orthorhombic PdPtNi₄B₂ [Amm2] by r2SCAN meta-GGA => avg. distance from Pd to its 15 NNs 2.623 Å